Computed values

* Ir1 Np3 O12 Rb2 (P1): r2SCAN+U energy above the convex hull 63 meV/atom, mass per unit volume 6.61 g/cm^3
* As4 Ir3 Pd1 Sr2 (P-4m2): r²SCAN hyperbolic spectral bandwidth Δ(ħω) 0.00 eV, ⟨ε$_{2}$^inter⟩ (800–2500 nm) 36